1. Co4NiAl3 [P4mm], under +2.25% shear between [001] and [100]: PET-OMat-S (machine-learned potential) strain energy per atom 2.232 meV per atom, τ 2.637 GPa
2. γ′-Ni3Al [Pm-3m], ε_[111] = -1.6%, uniaxial: EAM (force field) strain energy per atom 2.860 meV per atom, applied uniaxial stress (σ > 0 for tension) -5.209 GPa
3. Rb2K2AgAuP2 [Pm], biaxially strained by +1.5% in the (010) plane, cell otherwise fixed: MACE-MPA-0 (machine-learned potential) strain energy per atom 2.098 meV per atom, mean biaxial stress (tension positive) 0.713 GPa
4. A-La2O3, under +4.5% shear between [1-100] and [0001]: PBEsol+D3(BJ) strain energy per atom 7.268 meV per atom, τ 3.334 GPa
5. Ag2SiSeTe2 [Cmc21], biaxially strained by +1.6% in the (100) plane, cell otherwise fixed: DFT (PBEsol) strain energy per atom 4.767 meV per atom, mean biaxial stress (tension positive) 1.707 GPa
6. GaAl2P3 [P3m1], under uniaxial strain of +1.6% in the [0001] direction, other dimensions fixed: GFN1-xTB (tight binding) strain energy per atom 2.219 meV per atom, applied uniaxial stress (σ > 0 for tension) 2.054 GPa
7. elpasolite Cs2NaYBr6 [Fm-3m], +1.6% biaxial strain in the (001) plane, other dimensions held: DFT (PBEsol) strain energy per atom 2.090 meV per atom, mean biaxial stress (tension positive) 0.632 GPa
8. Na2CuSbS4 [Amm2], biaxially strained by +3% in the (001) plane, cell otherwise fixed: MACE-MPA-0 (machine-learned potential) (remark: doubtful: it relaxed to a cell whose proportions differ from the given one's by over 8%) strain energy per atom 11.53 meV per atom, mean biaxial stress (tension positive) 2.269 GPa